{"formula": "4-atom Mg cluster on the bare GaAs(110) surface", "case": "most stable structure located, not reacted with the substrate", "xc": "rev-vdW-DF2", "remark": "the same calculation in r2SCAN+rVV10 missed its lab check; may include a change of the surface itself; a larger cell may hold a lower, longer shape; the flat form isn't level", "energy to detach one atom as an isolated adatom [eV]": -0.20}